DFT results

With DFT-r2SCAN, we obtain for Sc6Co5Al7 in P63/mcm a distance between the nearest cobalt and aluminum atoms of 2.51 Å and a distance between the nearest scandium and cobalt atoms of 2.89 Å. Calculations on NbPtAu in Cmcm with DFT-r2SCAN yield a hyperbolic spectral bandwidth Δ(ħω) of 0.00 eV and an average interband ε₂ between 800 and 2500 nm of 48. Calculations on KLiMnO2 in C2/m with r²SCAN+U yield an effective mass m_n* for electrons 4° away from [10−1] of 0.48 m_e, an electron m* (∥ b) of 0.51 m_e and an electron effective mass m_e* at 21° from the (001) normal of 0.53 m_e. Calculations on potassium plumbite in P-1 with DFT-r2SCAN yield an elastic modulus c11 of 57.9 GPa, an elastic modulus c12 of 14.7 GPa, an elastic modulus c13 of 18.2 GPa, an elastic modulus c22 of 36.3 GPa, an elastic modulus c23 of 14.6 GPa and an elastic modulus c33 of 34.6 GPa.